At the GGA-PBEsol level, a neutral Ti vacancy defect in AlRu4Nb2Ti [No. 166] (32-atom cell, from the pure elements) shows a defect formation energy of 2.70 eV.